First-principles data

- (CH3)2AlCl adsorbed on unterminated IrO2(110), molecular adsorption, coverage 0.83 nm⁻²: vdW-DF2 (remark: the same calculation in r2SCAN+rVV10 missed its lab check; the thin slab distorts; at best metastable, as a reacted form is lower in r2SCAN+rVV10) E_ad with ½ E([AlMe2Cl]2) as the gas-phase reference -2.28 eV
- fluorinated wurtzite ZnO (10-10) surface with an F coverage of 11.9 nm⁻², reaction Zn(HCOO)2* → Zn vacancy + Zn(HCOO)2(g) at a top Zn atom (originally bonded to 4 F and 1 O), A = 1.34 nm² per surface cell: rev-vdW-DF2//r2SCAN+rVV10 (remark: not checked against measurements; the surface is metastable, as it has a lower form) E_des of the etch product 2.41 eV